According to HSE, I1 Na2 O6 Sc1 in No. 148 has a computed energy band gap of 4.42 eV.
According to r²SCAN, Al27 Ir8 Ta1 in No. 160 (far configuration) has a density of states within about 0.4 eV of the Fermi energy of 0.164 states/eV per atom and a defect pairing energy (negative when pairing is favourable) of 0.503 eV.
According to HSE, the (100) face of La1 Mg2 Pd1 in No. 63 (10.7 Å slab) (remark: doubtful: it includes the strain energy of another functional's geometry) has a surface formation energy of 0.98 J/m^2.
According to GGA-PBEsol, Al1 Sc2 Y1 in No. 123 has a density of states within about 0.4 eV of the Fermi energy of 1.185 states/eV per atom.
According to rMS-RPBEl, ordered Mg0.5Cd0.5Se in No. 115 has a computed largest Eg near the Fermi energy of 1.957 eV and a computed energy gap between occupied and unoccupied states of 1.957 eV.
According to GGA-PBEsol, Sn-site Bi (BiSn) in ordered Sn0.5Si0.5C in No. 160 (sublattice concentration 1/7) has a density of states within about 0.4 eV of the Fermi energy of 0.141 states/eV per atom.
At the r²SCAN level, the (001) face of Ga5 Mn1 Sc6 in No. 71 (6.9 Å slab) shows a density of states within about 0.2 eV of the Fermi energy of 0.638 states/eV per atom.
At the DFT-LDA level, Pb6 S3 Se1 Te2 in No. 5 (remark: doubtful: it includes the strain energy of another functional's geometry) shows an alloy formation enthalpy from the Immm parent compounds Pb3S2Te and Pb3Se2Te of 1.081 meV/atom.